Simulation summary

According to PBEsol, NiPd2WGe2 (space group P-4m2, no. 115) has a DOS near E_F (about ±0.2 eV) of 1.025 states/eV per atom.